At the DFT (PBEsol) level, Be2Mg2SeTe3 in P-4m2 shows a compression modulus of 49 GPa.

At the DFT (PBEsol) level, Sc2In3GaN6 in C2/m, No. 12 shows a compression modulus of 194 GPa.